{"formula": "MgSnSbAs", "sg": "I212121", "xc": "r²SCAN", "formation energy from the elements [eV atom⁻¹]": -0.30}
{"formula": "K4Sr28Pb11Bi28", "sg": "P23, #195", "xc": "r2SCAN+rVV10", "formation energy from the elements [eV atom⁻¹]": -0.72}
{"formula": "Bi12SnO20", "sg": "I23, #197", "xc": "HSE", "formation energy from the elements [eV atom⁻¹]": -1.15}
{"formula": "Li5MgB5", "sg": "P-6m2, #187", "xc": "r²SCAN", "formation energy from the elements [eV atom⁻¹]": -0.14}
{"formula": "HfSn2O4", "sg": "P42/mbc, #135", "xc": "r2SCAN+rVV10", "formation energy from the elements [eV atom⁻¹]": -2.40}
{"formula": "Cs2Ge4O9", "sg": "P63/m, #176", "xc": "r2SCANh", "formation energy from the elements [eV atom⁻¹]": -1.90}
{"formula": "Mn4CoPd3", "sg": "Im-3m, #229", "xc": "r²SCAN", "formation energy from the elements [eV atom⁻¹]": -0.36}
{"formula": "NiPd2ZnAl2", "sg": "Pmc21, #26", "xc": "r²SCAN", "formation energy from the elements [eV atom⁻¹]": -0.70}